Computed values

| Crystal | Symmetry | System | Theory | Remark | Result |
|---|---|---|---|---|---|
| BaB2SiS6 | P1 | - | vdW-DF3-opt1 | - | formation energy -1.1 eV/atom |
| MgZrIrIn | F-43m | -1.5% biaxial strain in the (001) plane | HLE17 | - | calculated minimum direct band gap 0.966 eV |
| monoclinic LuSbO₄ | #13 | - | GGA-PBEsol | doubtful | directionally averaged hole effective mass (harmonic mean) 2.681 m0 |
| tetragonal Ir₃Ge | #140 | - | PET-OMAD-S (machine-learned potential) | without LO-TO splitting | top zone-centre optical mode 287 cm⁻¹ |
| tetragonal SrLu₂S₂H₄ | #139 | - | HSE | - | calculated minimum direct band gap 2.759 eV |
| orthorhombic Rb₃AgI₂ | #71 | - | HSE | - | formation energy -1.1 eV/atom |
| SnPt2Se6 | P-3m1 | +1.5% biaxial strain in the (0001) plane | r2SCAN+D3(BJ)+SOC | - | density of states N(E) averaged over approximately E_F ± 0.2 eV 0.105 states/eV per atom; strain energy E_s 5.058 meV/atom; direction-averaged in-plane stress σ_ip (positive for tension) 2.326 GPa |
| CaLa2ZrO6 | R-3 | - | optB88-vdW | - | directionally averaged hole effective mass (harmonic mean) 2.100 m0 |
| monoclinic In₂Al₂P₃Sb | #8 | - | GGA-PBEsol | - | formation energy -0.3 eV/atom |
| tetragonal NbCo₄Al₅ | #123 | - | MACE-MPA-0 (machine-learned potential) | - | Hill shear modulus 102.9 GPa; E_VRH 260.8 GPa; C11 294.0 GPa; C12 130.3 GPa; C13 139.6 GPa; C33 273.9 GPa |
| trigonal Ba₃HfZrTiO₉ | #156 | -1% biaxial strain parallel to (0001) | r²SCAN | - | lowest Γ-point phonon frequency excluding acoustic modes (imaginary reported as negative) 89.54 cm⁻¹ |
| triclinic CsSiS₃ | #2 | uniaxial [100] strain of -1.5% | HSE | - | calculated minimum direct band gap 3.442 eV |
| orthorhombic CsLiCu₂Br₄ | #23 | uniaxial [100] strain of -0.5% | HSE | - | calculated minimum direct band gap 4.294 eV |
| triclinic Bi₂Te₃S | #1 | - | GGA-PBEsol | - | cell volume per atom 33 Å^3/atom |
| hexagonal Ti₃Cu₄Ge₂ | #189 | - | MACE-MPA-0 (machine-learned potential) | - | bulk modulus B 138 GPa |
| tetragonal SnSi₆C | #111 | +2.4% biaxial (001) strain at constant perpendicular cell length | SCAN+rVV10 | - | strain energy E_s 15.40 meV/atom; direction-averaged in-plane stress σ_ip (positive for tension) 5.192 GPa |